Simulation summary

## Zn₂NiCo (space group Fm-3m), (110) face, 8.0 Å thick
r²SCAN results
density of electronic states g(E) within roughly 0.2 eV on either side of the Fermi level: 0.510 states/eV per atom
DOS spin polarization near EF: -24.68 %
highest spin moment of any atom: 1.646 μB

## Ga₂SiTe (space group I-42d)
PBEsol results
incompressibility: 57 GPa

## SrAgBiSe3 (space group P21/m)
r²SCAN results
cell length a: 8.637 Å
cell parameter along the b axis: 4.230 Å
c-axis lattice parameter: 9.308 Å

## CoI2O6 (space group P21)
PBEsol results
formation enthalpy: -0.5 eV/atom
observed: CoI2O6 (phase not stated): formation enthalpy -520.2 kJ/mol (298.15 K)

## LaPd4Se2 (space group P42/mnm), Te substituting for Se, 1 in 8
r²SCAN results
cell length a: 7.856 Å
c-axis lattice parameter: 4.210 Å
average bond length at the dopant site (6 nearest neighbors): 2.678 Å
volumetric strain based on volume per atom: 1.472 %

## CoLaC (space group P2₁/c), (010) face, 9.3 Å thick
r²SCAN results
E_surf: 1.3 J m⁻²

## RuMoV (space group P4/nmm), (100) face, 12.1 Å thick
r²SCAN results
E_surf: 3.1 J m⁻²

## Mn₂CuGe₂ (space group Pmma), Cᵢ⁰, pure-element reservoirs, 30-atom supercell
PBEsol results
E_f: 1.8 eV

## MoPt2-type Pt₂W, In_{Pt}, dopant: In, 10%
HSE06 results
density of electronic states g(E) within roughly 0.4 eV on either side of the Fermi level: 0.399 states/eV per atom

## AgPt₃ (space group C2/m), Ag_{Pt}⁰ (next to 3 Ag and 9 Pt), periodic cell with 36 atoms
HSE12 results
density of electronic states g(E) within roughly 0.4 eV on either side of the Fermi level: 0.595 states/eV per atom

## WPdP₂ (space group P6₃/mmc), As_{P}, 1/16 substitution
PBEsol results
density of electronic states g(E) within roughly 0.4 eV on either side of the Fermi level: 0.301 states/eV per atom

## Pt3Ag2, (0001) film, about 12 Å thick, with Cu for the outermost Pt
r²SCAN results
density of electronic states g(E) within roughly 0.2 eV on either side of the Fermi level: 0.331 states/eV per atom

## WAs2 (space group C2/m)
rev-vdW-DF2 results
density of electronic states g(E) within roughly 0.4 eV on either side of the Fermi level: 0.442 states/eV per atom

## SrP₄ (space group P-1), Ca_{Sr}, 1/6 substitution
r²SCAN results
cell length a: 5.321 Å
cell parameter along the b axis: 6.013 Å
c-axis lattice parameter: 7.912 Å
average bond length at the dopant site (6 nearest neighbors): 3.029 Å
volumetric strain based on volume per atom: -1.486 %

## Pb₂SeTe (space group Pmmn)
PBEsol results
V/N: 31 Å3/atom

## Al₅PdCo₄ (space group P4/mmm)
r²SCAN results
formation enthalpy: -0.6 eV/atom